| crystal | space group | case | theory | energy of the cheapest swap of two unlike atoms [eV] |
|---|---|---|---|---|
| MnFe4SiB2 | I4/mcm | - | r2SCAN meta-GGA | -0.13 |
| Sc2SnTe4 | C2/m | - | r2SCAN meta-GGA | 0.56 |
| IrYSi | Pnma, No. 62 | - | r2SCAN meta-GGA | 2.51 |
| Al₄MnGd | Cmcm, No. 63 | elements: metals | r2SCAN meta-GGA | 0.67 |